First-principles data

[r2SCAN meta-GGA] (101)-oriented distorted infinite-layer CaFeO2 surface: surface energy = 0.9 J/m²
[r2SCAN meta-GGA] (11-20)-oriented Ba3SeO6 surface in R-3, #148: surface energy = 0.6 J/m²
[r2SCAN meta-GGA] (11-2)-oriented LiYSiO4 surface in P2_1/c, #14: surface energy = 1.2 J/m²
[r2SCAN meta-GGA] (100)-oriented In2AlAs3 surface in I-4m2, #119: surface energy = 0.7 J/m²